{"compound": "Sr2CeMnO6", "space_group": "P21/c, #14", "method": "r²SCAN+U", "shear modulus [GPa]": 65, "Young's modulus [GPa]": 170}
{"compound": "Pt12Si5", "space_group": "P4/n", "method": "r2SCAN", "volume [Å³/atom]": 14.8}